Calculated properties

LDA gives BiSb3Se2Te4 (space group R3m) an atomic volume of 29.7 Å³/atom. r2SCAN+rVV10 predicts that orthorhombic BaHfO7Ti2 (space group Imma, No. 74) (at 4 GPa) has a calculated smallest direct gap of 3.044 eV. LDA gives CdSiSeTe2 (space group R3m) (-2.4% biaxial strain in the (0001) plane) (remark: doubtful: the k-mesh, or the interpolation on it, may be too coarse) a N(E) within ~0.2 eV of E_F of 0.368 states/eV per atom. PBEsol predicts that a two-dimensional crystal of HgSSbSe2 has a calculated electronic band gap of 0.78 eV. PBEsol predicts that Y4AlN5 (space group I4/mmm) (on the lattice of Sc4AlN5) (remark: doubtful) has a N(E) within ~0.2 eV of E_F of 0.046 states/eV per atom. PBEsol predicts that NaCl-type SbSn has a unit cell dimension a of 6.093 Å, a D_calc of 7.062 g/cm^3 and an average nearest-neighbor distance of 3.046 Å. In experiments on SbSn (Fm-3m), a = 6.13 Å (NaCl type) and the density is 6.94 g/cm³ (B1). PBEsol gives WIrO6 (space group P4/mmm) (-2.4% uniaxial strain along [001]) a N(E) within ~0.2 eV of E_F of 0.372 states/eV per atom, an energy relative to the unstrained structure of 16.05 meV per atom and a uniaxial stress σ (positive in tension) of -16.28 GPa. HSEsol gives a two-dimensional crystal of HfO2 (+2.4% biaxial strain in its plane) an E_vac − E_CBM of 2.54 eV. PET-OMat-S (machine-learned potential) gives trigonal Cd2SeTe (space group P3m1, No. 156) (+3% biaxial strain in the (0001) plane) an atomic volume of 34.3 Å³/atom. r2SCAN gives tetragonal NbSi2Ta (space group P4/mmm, No. 123) a calculated electronic band gap of 0.00 eV. PBEsol predicts that tetragonal Al8Ni4Th (space group I4/mmm, No. 139) has an E_form of -0.56 eV per atom. PBE predicts that cubic Ag2CdMg (space group Fm-3m, No. 225) (remark: without LO-TO splitting) has an ω_max(Γ) of 197 1/cm. HSEsol gives low clinoenstatite MgO3Si (+1.6% biaxial strain in the (010) plane) a calculated electronic band gap of 6.49 eV. Experiment gives unstrained MgO3Si (enstatite, Pbca) a band gap of 8.8 eV (300 K, normal-incidence specular reflectance). PBE+U gives rhombohedral AuGa6Gd2Si4 (space group R-3m, No. 166) a total magnetic moment per atom of 1.11 Bohr magnetons per atom. r2SCAN+rVV10 gives high-temperature hexagonal CsCuCl3 (space group P63/mmc) (at 3 GPa) a calculated electronic band gap of 0.00 eV. In experiments on CsCuCl3 (perovskite), the optical gap is 2.2 eV (film, direct, UV-Vis Tauc plot). EAM (force field) predicts that cubic AgCo (space group Pm-3m, No. 221) (remark: without LO-TO splitting) has an ω_max(Γ) of 211 1/cm.